r²SCAN+SOC predicts that FeSc2Mg (P4/mmm) has an average DOS within approximately ±0.2 eV of the Fermi level of 0.333 states/eV per atom.

PBEsol gives a (111)-oriented Pt6Cr2B surface (Fm-3m) (slab thickness = 4.6 Å) an E_surf of 1.8 J/m2.

PET-MAD-S 1.6 (machine-learned potential) gives InTi5 (Cmmm) a polycrystalline shear modulus in the Voigt-Reuss-Hill approximation of 49.85 GPa, a Young's modulus (Voigt–Reuss–Hill average) of 128.0 GPa, a Poisson's ratio (Voigt–Reuss–Hill average) of 0.284, an aggregate compressional wave velocity VP of 5.489 km s⁻¹, an aggregate shear-wave velocity VS of 3.014 km s⁻¹ and a Debye temperature from elastic wave velocities of 382.7 K.

r²SCAN gives Sc3Ag3TeSe5 (P31m) a bulk elastic modulus of 66 GPa.

r²SCAN gives a (11-20)-oriented AlPt2Y surface (P6_3/mmc) (slab thickness = 10.8 Å) an E_surf of 1.6 J/m2.

PET-MAD-S 1.6 (machine-learned potential) predicts that Ga2InAs2Sb (Imm2) has a polycrystalline shear modulus in the Voigt-Reuss-Hill approximation of 31.03 GPa, a Young's modulus (Voigt–Reuss–Hill average) of 78.18 GPa, a Poisson's ratio (Voigt–Reuss–Hill average) of 0.260, a theoretical Vickers hardness (Hv, empirical model) of 4.685 GPa, an aggregate compressional wave velocity VP of 4.171 km s⁻¹ and an aggregate shear-wave velocity VS of 2.376 km s⁻¹.

r²SCAN+D3(BJ)-ATM predicts that a neutral vacancy on the Zn sublattice in ZnFr2Te2 (C2/c) (vs. pure elements, 30 atoms/cell) (remark: doubtful: it includes the strain energy of another functional's geometry) has an E_form of 2.7 eV.

PBEsol predicts that Te incorporated on the Ge sublattice in pyrochlore indium germanate (1/8 substitution) has an energy of substitution of 3.3 eV.

LDA predicts that coesite (silicon dioxide) (C2/c) has a calculated largest gap near EF of 5.586 eV and a calculated electronic gap between occupied and empty levels of 5.586 eV. In experiments on SiO2 (amorphous, fused silica), the band gap is 8.7 eV.

rev-vdW-DF2 predicts that a (110)-oriented film of GaInYLa (approximately 8 Å thick, with Tl on the outermost In sites) has an average DOS within approximately ±0.2 eV of the Fermi level of 1.218 states/eV per atom.

r²SCAN predicts that Zn2Hg3Mg2SbTe6 (P1) (short dopant–dopant distance) has a cell parameter a of 8.990 angstrom, a b lattice parameter of 10.17 angstrom, a c-axis lattice parameter of 11.80 angstrom and a shortest Sb–Sb distance of 3.871 angstrom.

optPBE-vdW gives Ni incorporated on the Co sublattice in orthorhombic cobalt diselenide (Pnnm) (1/8 substitution) (remark: doubtful: it includes the strain energy of another functional's geometry) an energy of substitution of 0.2 eV.

HSE12 gives the (010) surface of LaCoAl (P21/c) (8.8 Å film) (remark: doubtful: it includes the strain energy of another functional's geometry) an E_surf of 1.1 J/m2.

SCAN+rVV10 predicts that a sheet of Sn3Se4 has a WF of 5.3 eV.

SevenNet-l3i5 (machine-learned potential) predicts that a neutral vacancy on the Zn sublattice in ZnPd3Ca2 (R-3m) (vs. pure elements, 24 atoms/cell) has an E_form of 1.5 eV.

LDA predicts that neutral antisite Sc on the Mg sublattice in PtScMg (Pnma) (24-atom supercell) has an average DOS within approximately ±0.4 eV of the Fermi level of 0.752 states/eV per atom.